Computed values

DD-PBE0 on HSE06 geometries predicts that carbon at an interstitial site next to a substitutional germanium impurity in Si-I (charge -1, spin 1/2, about Cs symmetry, nucleus: C with 3 Si at 1.76 to 1.80 Å, part of the defect, 1.76 Å from the atom with the most spin) has a spin density integrated over the atom's Voronoi cell of 0.012 electrons.

DD-PBE0 on HSE06 geometries gives hydrogen at an interstitial site next to a silicon vacancy in alpha-quartz SiO2 (charge -2, spin 1/2, about C1 symmetry, nucleus: Si with 4 O at 1.60 to 1.68 Å, 3.86 Å from the atom with the most spin) a spin density integrated over the atom's Voronoi cell of 0.001 electrons.

r2SCAN on HSE06 geometries predicts that a carbon self-interstitial in 4H-SiC (4H polytype, charge -1, spin 1/2, about Cs symmetry, nucleus: C with 1 C at 1.43 Å and 3 Si at 1.78 to 2.03 Å, part of the defect, 1.43 Å from the atom with the most spin) has a spin density integrated over the atom's Voronoi cell of 0.086 electrons.

hybrid DFT (HSE06) gives carbon at an interstitial site in monoclinic HfO2 in P21/c, monoclinic (charge +1, spin 1/2, about C1 symmetry, nucleus: Hf with 7 O at 2.04 to 2.32 Å, 3.35 Å from the atom with the most spin) a spin density integrated over the atom's Voronoi cell of 0.010 electrons, a p-projected spin magnetization within the atom's PAW sphere of 0.001 electrons and an atomic d spin population ρd (PAW sphere) of 0.008 electrons.

PBEsol on HSE06 geometries predicts that iron at an interstitial site in β-Si3N4 (charge +1, spin 3/2, about S6 symmetry, nucleus: Si with 4 N at 1.72 to 1.75 Å, 2.8 Å from the atom with the most spin, mean of 6 alike) has a spin density integrated over the atom's Voronoi cell of -0.006 electrons.